DFT results

Compound & System & Method & Result \\
\hline
gaseous Sb(OH) & name: hydroxoantimony & ωB97X-D3(BJ) & net atomic charge of antimony in the Hirshfeld scheme 0.19 e; sum of Hirshfeld atomic charges over the OH ligand -0.19 e; spin population (Hirshfeld) of the antimony atom 1.84; Hirshfeld N_α − N_β for the hydroxo ligand 0.15 \\
gaseous SbEt2⁺ & singlet, cation of: diethylantimony & ωB97X-D3(BJ) & net atomic charge of antimony in the Hirshfeld scheme 0.67 e; least positive Hirshfeld charge on one ethyl ligand 0.10 e; most positive Hirshfeld charge on one ethyl ligand 0.23 e \\
gaseous SbH2(NHMe) & name: dihydrido(methylamido)antimony & ωB97X-D3(BJ) & net atomic charge of antimony in the Hirshfeld scheme 0.28 e; lowest Hirshfeld charge on a terminal H atom bonded to the central Sb -0.07 e; highest Hirshfeld atomic charge of a terminal hydrogen bound to the central antimony -0.06 e; Hirshfeld charge on the methylamido ligand -0.15 e \\
gaseous SbF5⁻ & doublet, anion of: antimony pentafluoride & ωB97X-D3(BJ) & net atomic charge of antimony in the Hirshfeld scheme 0.56 e; lowest Hirshfeld partial charge on any F atom -0.32 e; highest q_Hirshfeld among the F atoms -0.28 e; spin population (Hirshfeld) of the antimony atom 0.52; lowest Hirshfeld atomic spin density among the F atoms 0.00; maximum Hirshfeld net spin (α − β) at any one fluorine centre 0.12 \\
gaseous SbH2(vinyl) & name: dihydrido(vinyl)antimony & ωB97X-D3(BJ) & net atomic charge of antimony in the Hirshfeld scheme 0.22 e; stockholder (Hirshfeld) charge on each H atom attached solely to the central Sb -0.06 e; vinyl ligand charge (Hirshfeld) -0.11 e \\
gaseous SbH2(OMe) & name: dihydrido(methoxo)antimony & ωB97X-D3(BJ) & net atomic charge of antimony in the Hirshfeld scheme 0.35 e; stockholder (Hirshfeld) charge on each H atom attached solely to the central Sb -0.06 e; Hirshfeld fragment charge of CH3O -0.22 e \\
gaseous SbO2⁻ & singlet, anion of: antimony dioxide & ωB97X-D3(BJ) & net atomic charge of antimony in the Hirshfeld scheme 0.19 e; net charge on each O atom from Hirshfeld population analysis -0.60 e \\
gaseous Sb(OMe) & name: methoxoantimony & ωB97X-D3(BJ) & net atomic charge of antimony in the Hirshfeld scheme 0.21 e; Hirshfeld fragment charge of CH3O -0.21 e; spin population (Hirshfeld) of the antimony atom 1.82; Hirshfeld ρ_spin(OCH₃) 0.18 \\
gaseous Sb(OMe)2⁻ & singlet, anion of: dimethoxoantimony & ωB97X-D3(BJ) & net atomic charge of antimony in the Hirshfeld scheme -0.20 e; Hirshfeld charge summed over the atoms of a single methoxo ligand -0.40 e \\
gaseous SbO2 & name: antimony dioxide & ωB97X-D3(BJ) & net atomic charge of antimony in the Hirshfeld scheme 0.64 e; lowest Hirshfeld partial charge on any O atom -0.43 e; highest q_Hirshfeld among the O atoms -0.21 e; spin population (Hirshfeld) of the antimony atom 0.04; lowest Hirshfeld atomic spin density among the O atoms 0.04; maximum Hirshfeld net spin (α − β) at any one oxygen centre 0.92 \\
gaseous SbHCl⁻ & singlet, anion of: chlorohydridoantimony & ωB97X-D3(BJ) & net atomic charge of antimony in the Hirshfeld scheme -0.48 e; net atomic charge of hydrogen in the Hirshfeld scheme -0.12 e; net atomic charge of chlorine in the Hirshfeld scheme -0.40 e \\
gaseous SbF3⁺ & doublet, cation of: antimony trifluoride & ωB97X-D3(BJ) & net atomic charge of antimony in the Hirshfeld scheme 1.26 e; net charge on each F atom from Hirshfeld population analysis -0.09 e; spin population (Hirshfeld) of the antimony atom 0.54; unpaired spin population on each fluorine from Hirshfeld analysis 0.15 \\
gaseous Sb(NH2)⁺ & doublet, cation of: amidoantimony & ωB97X-D3(BJ) & net atomic charge of antimony in the Hirshfeld scheme 0.86 e; Hirshfeld group charge q(NH2) of the amido ligand 0.14 e; spin population (Hirshfeld) of the antimony atom 0.97; Hirshfeld ρ_spin(NH2) 0.03 \\